## Ac2GeMgO6 (110) (Cmc21, No. 36)
DFT (r2SCAN) results
surface energy: 0.75 J/m²

## La-Mg-Ni-Zn compound La3Mg3Ni2Zn (P-62m, No. 189), (21-30) surface plane, spin polarisation off
DFT (PBEsol) results
surface energy: 1.00 J/m²

## iron cobalt germanide FeCo6Ge3 (P21/m, No. 11), (10-1) surface plane
DFT (r2SCAN) results
surface energy: 1.50 J/m²

## niobium cobalt germanide Nb2Co3Ge (P63/mmc, No. 194), (11-20) surface plane
DFT (r2SCAN) results
surface energy: 2.38 J/m²

## As5Nb6Si7 (001) (P4mm, No. 99)
DFT (r2SCAN) results
surface energy: 0.90 J/m²

## ordered Sn0.5Si0.5F3 (11-20) (R-3, No. 148)
r2SCAN+rVV10 results
surface energy: 0.34 J/m²

## manganese titanium oxide Mn2Ti3O8 (P4332, No. 212), (110) surface plane
DFT (r2SCAN) results
surface energy: 0.90 J/m²

## ordered Ge0.125Si0.875C (20-21) (P63mc, No. 186)
DFT (r2SCAN) results
remark: may be polar
surface energy: 3.27 J/m²

## Sc-Os-In compound Sc4Os3In (Cmmm, No. 65), (120) surface plane
DFT (r2SCAN) results
surface energy: 1.92 J/m²

## Rb(As4O6)(BF4) (F-43m), (331) surface
DFT (r2SCAN) results
remark: perhaps lowered by a distortion
surface energy: 0.04 J/m²

## aluminum molybdenum oxide Al4Mo2O9 (P-3c1, No. 165), (11-23) surface plane
DFT (r2SCAN) results
surface energy: 1.97 J/m²

## TiCuGe (I4/mmm), (114) surface
DFT (r2SCAN) results
surface energy: 1.84 J/m²